First-principles data

Mg1 O1, Sn substitutional on Mg, charge 0, atom: Mg with 6 O at 1.97 to 2.12 Å, 4.3 Å from the defect; PBEsol ΔSCF on r²SCAN geometries (remark: such values missed their lab check, which had only other elements; the frozen core may make Mg's shifts 10 to 20% too large); Mg 2p binding energy shift with respect to the pristine bulk: -0.31 eV